{"compound": "dinickel germanide (Ni₂Ge)", "space_group": "P6₃/mmc", "system": "(101̄0) face, thickness t = 6.9 Å", "method": "LDA", "E_vac − EF [eV]": 4.79}
{"compound": "RuPt2NiAl4", "space_group": "Pmmm", "method": "PBE", "DOS near EF (about ±0.4 eV) [states/eV per atom]": 0.371}
{"compound": "BiSb₃Se₂Te₄", "system": "2D form", "method": "PBE", "unit cell dimension a [Å]": 4.255, "unit-cell edge length b [Å]": 7.383, "mean nearest-neighbour distance [Å]": 3.002, "vertical distance between the top and bottom atoms [Å]": 7.170, "mean separation ⟨d⟩ between antimony and its 6 closest neighbors [Å]": 3.027}
{"compound": "HfZrSi2O8", "space_group": "I-4", "system": "neutral O vacancy (site 1 of 2), 24-atom cell", "method": "PBEsol", "maximum atomic displacement in the host lattice [Å]": 0.212}